First-principles data

* a free-standing (100) film of 6 cation layers cut from polar orthorhombic (Pca21) Hf0.5Zr0.5O2, polar axis c, Hf and Zr in alternate planes, at +3% biaxial strain, bare: r2SCAN+rVV10 (remark: not checked against measurements) bulk stress σxx at the same strain (x along the 5.19 Å in-plane cell edge, tension positive) 13.10 GPa, σyy of the identically strained bulk (in-plane y ⊥ 5.19 Å lattice vector, tensile > 0) 13.47 GPa, magnitude of the in-plane shear component of the bulk stress tensor at the same strain (x along the 5.19 Å cell vector) 0.01 GPa